Simulation summary

A neutral scandium monovacancy in GaScO3 (#155) (supercell of 40 atoms) was studied in PBEsol, where its total spin magnetic moment of the cell equals 2.999 μ_B and its maximum local spin moment equals 0.429 μ_B.

Fluorine at the oxygen position (next to 2 Zr) in ordered Hf0.5Zr0.5O2 (#115) (x_F = 12.5%) was studied in PBEsol (remark: doubtful), where its total spin magnetic moment of the cell equals 1 μ_B.

Within PBEsol, nitrogen at the oxygen position in thenardite (Na2SO4) (1-in-16 replacement) is found to have a total spin magnetic moment of the cell of 1 μ_B and a maximum local spin moment of 0.414 μ_B.

Within PBEsol, As substituting for S (site 2 of 3) in SrCa4S5 (R-3m) (1 in 15) is found to have a total spin magnetic moment of the cell of 1 μ_B and a maximum local spin moment of 0.232 μ_B.